DFT results

crystal & symmetry & system & functional & remark & result \\
\hline
monoclinic Ga$_2$O$_3$ & - & iron atom occupying a gallium lattice site neighboring a zirconium atom occupying a gallium lattice site, charge +1, spin 5/2, on the Ga site with 6 O at a mean 2.00 Å and the Ga site with 6 O at a mean 2.00 Å, about C1 symmetry, nucleus: Fe with 6 O at 1.92 to 2.18 Å, part of the defect and with the most spin & r2SCAN on HSE06 geometries & transition-metal guests' couplings missed their lab check; the orbital term is left out, and may be large & A$_{iso}$(⁵⁷Fe) -16.8 MHz; anisotropic ⁵⁷Fe hyperfine coupling constant b (A∥ = a + 2b) 0.12 MHz \\
homogeneous gas reaction in which MoO$_2$F$_2$ and SiH$_2$I$_2$ swap ligands to yield MoO$_2$FI and SiH$_2$FI & - & - & ωB97X-D3(BJ) & - & newly formed Mo–I bond distance in product 1 2.58 Å; BO_Mayer(Mo–I) of the new bond in product 1 1.11; Hirshfeld partial charge on the Mo atom of the first product 0.92 e; d(Si–F) of the new bond in the second product 1.60 Å; Si-F Mayer BO (bond formed, product 2) 1.11; Hirshfeld charge on Si in the second product 0.39 e \\
outward transport of nitrogen atoms at the NiAl (100) facet terminated by aluminum & - & 1.5 nitrogen atoms per square nanometer, reaching the best surface site from the best buried site no deeper than 2.15 Å & rev-vdW-DF2 & not checked against measurements & overall activation energy (no ZPE) 0.23 eV; ΔE$_{ZPE}$ (transition state minus initial state) -0.03 eV; pre-exponential factor at 300 °C 8.8e+12 s⁻¹ \\
low-cristobalite SiO$_2$(101) (single-silanol coverage: 4.9 nm⁻²) & - & band of the torsion of OH bonded to Si (one mode per cell) at the reacting site after the step Ge-O-H* + Hf(NMe2)4 → Ge-O-Hf(NMe2)3* + HNMe2 (earlier: GeCl4 binds at O-H and loses Cl as HCl, then H2O replaces the grafted group's Cl with OH, releasing HCl (three times)), 1.6 nm² per periodic cell & r2SCAN+rVV10 & the product may have lower forms & fraction of the band's vibrational character from the assigned motion 60 % \\
monoclinic HfO$_2$ & - & tungsten atom occupying a hafnium lattice site neighboring an yttrium atom occupying a hafnium lattice site, charge -1, spin 1, about C1 symmetry, nucleus: Hf with 7 O at 2.04 to 2.23 Å, 3.4 Å from the atom with the most spin & hybrid DFT (HSE06) & hardly checked against measurements for such a metal; the isotropic part lacks core polarization & isotropic component of the ¹⁷⁷Hf hyperfine tensor 5.17 MHz; ¹⁷⁷Hf dipolar HFC A$_{dip}$ (A∥ = A$_{iso}$ + 2A_dip) 0.18 MHz \\
ceria (CeO$_2$) & - & gadolinium atom occupying a cerium lattice site & DFT (r2SCAN) & - & closest gadolinium–oxygen distance, charge state +2 2.22 Å; off-center displacement of Gd (charge state +2) 0.35 Å \\
Hf1 O4 Zr1 & Pc, no. 7 & fluorine atom occupying an oxygen lattice site neighboring a magnesium atom occupying a hafnium lattice site, polar orthorhombic phase, Hf and Zr in alternate (001) planes, charge 0, spin 1/2, on the O site with 1 Hf and 2 Zr at a mean 2.11 Å, about C1 symmetry, nucleus: O with 2 Hf at 2.02 to 2.21 Å and 1 Zr at 2.17 Å, 2.6 Å from the atom with the most spin & r2SCAN on HSE06 geometries & this charge is never the stable one & oxygen-17 quadrupole coupling constant (QCC) 1.69 MHz; local spin population from Voronoi analysis 0.090 electrons \\
an O vacancy in amorphous Ga-Zn oxide (Ga:Zn = 1:5) & - & 150-atom sample no. 1 & HSE06 (relaxed in HSE06) + transition-state theory with r2SCAN prefactors & a learned potential made the glass; not checked against measurements & log10 diffusion coefficient (cm²/s) of the defect with charge +2 at T = 100 °C -20.8; log10 diffusion coefficient (cm²/s) of the defect with charge +2 at T = 200 °C -16.7; log10 diffusion coefficient (cm²/s) of the defect with charge +2 at T = 300 °C -14.0; log10 diffusion coefficient (cm²/s) of the defect with charge +2 at T = 400 °C -12.2 \\